{"compound": "H2O adsorbed on Mo(321) precovered with 1.2 PhEt per nm²", "system": "1.67 nm² cell, PhEt: ethylbenzene", "method": "optB88-vdW//rev-vdW-DF2", "remark": "the same calculation in rev-vdW-DF2 missed its lab check on clean surfaces; the clean surface's cell may differ in width", "change in adsorption energy relative to the clean surface (positive = weaker binding) [eV]": 0.00}
{"compound": "atomic H adsorbed on Ir(211) precovered with 1.6 (Cp) per nm²", "system": "1.82 nm² cell", "method": "optB88-vdW//rev-vdW-DF2", "remark": "the same calculation in rev-vdW-DF2 missed its lab check on clean surfaces; the clean surface's cell may differ in width", "change in adsorption energy relative to the clean surface (positive = weaker binding) [eV]": 0.01}
{"compound": "CH3OH(ad) on a Rh(211) slab preloaded with 1.7 C5H4Et groups per nm²", "system": "slab area 1.78 × 10⁻¹⁴ cm² per cell", "method": "rev-vdW-DF2", "remark": "this method missed its lab check on clean surfaces; the clean surface's cell may differ in width", "change in adsorption energy relative to the clean surface (positive = weaker binding) [eV]": 0.06}
{"compound": "CH3CH(CH3)OH* on tmm-precovered Ru(0001) (2.9 tmm/nm²)", "system": "1.02 nm² cell, tmm: trimethylenemethane", "method": "RPBE//rev-vdW-DF2", "remark": "the same calculation in rev-vdW-DF2 missed its lab check on clean surfaces; it binds differently on the clean surface", "change in adsorption energy relative to the clean surface (positive = weaker binding) [eV]": 0.13}